Task: estimate the DFT-HSE06 result for Fr2Pb2Ge2O7 (space group P-3m1, trigonal).
Answer: calculated band gap 4.42 eV

Task: estimate the DFT-r2SCAN result for AgTaWO6 (space group R3, rhombohedral).
Answer: distance to the next valence band 0.15 eV